Computed values

[r²SCAN] In4S2Te3Se in P1, -2% (010) biaxial strain: strain energy per atom = 3.058 meV per atom, direction-averaged in-plane stress σ_ip (positive for tension) = -0.756 GPa
[MACE-MPA-0+D3(BJ) (machine-learned potential)] BiSb3P4S4 in P1: atomic volume = 24 Å3/atom
[DFT-LDA] Al5As3Se3 in Pmm2: computed band gap = 1.1 eV
[HSE] ZnIrF6 in R-3: ΔH_f = -1.9 eV/atom